Q: What does HSE06 on r2SCAN geometries give for an O atom (bonded to 1 In and 2 Ga; 2.17 Å from the defect) at interstitial H (charge -1; as a hydroxyl; nearest metals In at 2.7 Å, In at 2.8 Å, In at 2.8 Å, Ga at 2.8 Å and Ga at 2.9 Å) in low-density amorphous InGaZnO4 (4.75 g/cm³) (remark: such values missed their lab check; a learned potential made the glass; it may ionize in a larger cell; metals trap two of the electrons, and in HSE06 such forms are almost never as stable as charge +1; includes a lasting rearrangement of the glass)?
A: The oxygen-17 quadrupolar coupling C_Q is 5.74 MHz.